First-principles data

PET-MAD, on structures that it relaxed and DFT didn't gives Nb2TcRhAs2(210) (#11) (remark: on (210), with the saddle 0.40 eV below the gas) a N2 dissociation barrier starting from the gas-phase molecule, with energies and relaxed structures from a machine-learned interatomic potential of 0.00 eV.

PET-MAD (on structures that it relaxed, not DFT) gives ZrNiAl-type ScRuSi(11-21) a N2 dissociation barrier starting from the gas-phase molecule, with energies and relaxed structures from a machine-learned interatomic potential of 0.00 eV and a N2 dissociation barrier from the adsorbed state, with energies and relaxed structures from a machine-learned interatomic potential of 0.98 eV.